First-principles data

We ran DFT-PBEsol on Zn₂TlNaF₆ in Pmm2, no. 25 and found that its VRH shear modulus G is 27.08 GPa, its Hill-averaged Young's modulus is 72.63 GPa, its Poisson's ratio from the Hill-averaged bulk and shear moduli is 0.341, its speed of sound (longitudinal, polycrystalline) is 4.380 km/s and its polycrystalline shear wave velocity is 2.152 km/s.